Hf$_5$CN$_4$ in R-3m, ε$_{biax}$ = -0.8% in the (0001) plane by PET-MAD-S 1.6 (machine-learned potential) -> strain energy per atom 1.855 meV/atom, mean biaxial stress (tension positive) -3.183 GPa
trigonal selenium in P3$_2$21, ε$_{biax}$ = +0.5% in the (0001) plane by r2SCAN+rVV10 -> strain energy per atom -0.012 meV/atom, mean biaxial stress (tension positive) 0.105 GPa
NiAu2O4 in I41/a, +0.5% biaxial strain in the (001) plane by GGA-PBE -> strain energy per atom 0.439 meV/atom, mean biaxial stress (tension positive) 1.229 GPa
Be$_{10}$ZnCdO$_{12}$ in P1, ε$_{biax}$ = +3% in the (010) plane by GGA-PBE -> strain energy per atom 14.11 meV/atom, mean biaxial stress (tension positive) 9.026 GPa
MgCdS$_2$ in R-3m, ε$_{biax}$ = +1.5% in the (0001) plane by PET-OMat-S (machine-learned potential) -> strain energy per atom 3.587 meV/atom, mean biaxial stress (tension positive) 1.941 GPa
Pt$_2$AgZn in Pmmm, ε$_{biax}$ = +2% in the (100) plane by PET-MAD-S 1.6 (machine-learned potential) -> strain energy per atom 8.988 meV/atom, mean biaxial stress (tension positive) 4.641 GPa
SnPtS2Se2 in Pm, +2.4% uniaxial strain along [010] by MACE-MPA-0+D3(BJ) (machine-learned potential) -> strain energy per atom 3.958 meV/atom, tension-positive uniaxial stress 2.413 GPa
CsRbBi$_2$F$_8$ in P2/m, +1% (010) biaxial strain, out-of-plane dimension fixed by GGA-PBEsol -> strain energy per atom 1.183 meV/atom, mean biaxial stress (tension positive) 0.976 GPa
zinc-blende copper(I) bromide, ε$_{biax}$ = +1% in the (001) plane by GFN1-xTB (tight binding) -> strain energy per atom 0.532 meV/atom, mean biaxial stress (tension positive) 0.346 GPa
CdZn$_5$S$_5$Se in P3m1, ε$_{biax}$ = +1% in the (11-20) plane by GGA-PBE -> strain energy per atom 1.415 meV/atom, mean biaxial stress (tension positive) 1.152 GPa
MnBi in P63/mmc, +1.2% biaxial strain in the (0001) plane by AM05 (remark: doubtful) -> strain energy per atom 2.453 meV/atom
ZnSc2O4 in Fd-3m, +2% biaxial strain in the (001) plane, other dimensions held by GGA-PBEsol -> strain energy per atom 10.16 meV/atom, mean biaxial stress (tension positive) 6.661 GPa
AuHO$_2$, 2D slab, +0.75% uniaxial strain along the shortest lattice vector by GGA-PBE -> strain energy per atom 0.503 meV/atom, uniaxial stress (tension positive) 0.624 N/m
cubic perovskite LAO, ε$_{biax}$ = +0.5% in the (001) plane by PET-OMat-S (machine-learned potential) -> strain energy per atom 0.577 meV/atom, mean biaxial stress (tension positive) 1.691 GPa
Li$_3$AgCl$_3$Br in I4mm, [110] axis strained uniaxially by -1% by GGA-PBE -> strain energy per atom 0.246 meV/atom, tension-positive uniaxial stress -0.392 GPa
BST50 (BaSrTi$_2$O$_6$) in Amm2, [100] axis strained uniaxially by -0.5% by rigid-ion Morse (force field) (remark: doubtful) -> strain energy per atom 0.127 meV/atom, tension-positive uniaxial stress -0.709 GPa
Sn$_4$Ge$_9$Si$_3$ in P3m1, [0001] axis strained uniaxially by +1.5% by GGA-PBEsol -> strain energy per atom 2.119 meV/atom, tension-positive uniaxial stress 1.878 GPa
Ge$_3$Si$_3$N$_8$ in P-6, [0001] axis strained uniaxially by +0.5% by GGA-PBEsol -> strain energy per atom 0.390 meV/atom, tension-positive uniaxial stress 2.110 GPa
Cu$_2$InGaO$_4$ in P-3m1, ε$_{biax}$ = -2% in the (10-10) plane by GGA-PBE -> strain energy per atom 9.479 meV/atom, mean biaxial stress (tension positive) -5.832 GPa
GaAl$_2$N$_3$ in P-3m1, ε$_{biax}$ = -1.2% in the (0001) plane by SevenNet-l3i5 (machine-learned potential) -> strain energy per atom 4.981 meV/atom, mean biaxial stress (tension positive) -7.786 GPa
Ti3W4 in Fmmm, +0.8% uniaxial strain along [001] by PET-MAD-S 1.6 (machine-learned potential) -> strain energy per atom 0.646 meV/atom, tension-positive uniaxial stress 1.573 GPa
orthorhombic BTO, [010] axis strained uniaxially by +2% by rigid-ion Morse (force field) (remark: doubtful) -> strain energy per atom 3.463 meV/atom, tension-positive uniaxial stress 4.307 GPa
BiSbTe$_2$ in P3m1, ε$_{biax}$ = +1.2% in the (0001) plane by SevenNet-l3i5+D3(BJ) (machine-learned potential) -> strain energy per atom 1.309 meV/atom, mean biaxial stress (tension positive) 0.536 GPa
YSc$_6$AlN$_8$ in C2/m, [001] axis strained uniaxially by +0.8% by GGA-PBE -> strain energy per atom 0.649 meV/atom, tension-positive uniaxial stress 2.348 GPa
silica (SiO$_2$) in I-4, ε$_{biax}$ = -1.5% in the (110) plane by Tersoff (force field) -> strain energy per atom 2.101 meV/atom, mean biaxial stress (tension positive) -1.351 GPa
MgFeO$_2$ in R-3m, [1-100] axis strained uniaxially by +2% by PET-OMat-S (machine-learned potential) -> strain energy per atom 1.448 meV/atom, tension-positive uniaxial stress 3.106 GPa
PtNiGeSi in P2$_1$/m, under +2.25% shear between [001] and [010] by SevenNet-l3i5 (machine-learned potential) -> strain energy per atom 0.419 meV/atom, τ 0.416 GPa
Ga$_6$AlInP$_8$ in Pm, [010] axis strained uniaxially by -0.8% by GFN1-xTB (tight binding) -> strain energy per atom 0.435 meV/atom, tension-positive uniaxial stress -0.800 GPa
Ga$_3$AlP$_2$As$_2$ in Pm, +1.6% (001) biaxial strain, out-of-plane dimension fixed by PET-OMAD-S+D3(BJ) (machine-learned potential) -> strain energy per atom 5.993 meV/atom, mean biaxial stress (tension positive) 2.785 GPa
NaBiZr$_2$O$_6$ in R3, ε$_{biax}$ = +1% in the (10-10) plane by MACE-MPA-0+D3(BJ) (machine-learned potential) -> strain energy per atom 1.713 meV/atom, mean biaxial stress (tension positive) 1.966 GPa
beta-Si3N4 in P63/m, +1.6% uniaxial strain along [0001] by SevenNet-l3i5 (machine-learned potential) -> strain energy per atom 3.765 meV/atom, tension-positive uniaxial stress 7.021 GPa
ThGeO4 in I41/a, +1.5% biaxial strain in the (001) plane by DFT-LDA -> strain energy per atom 5.260 meV/atom, mean biaxial stress (tension positive) 4.641 GPa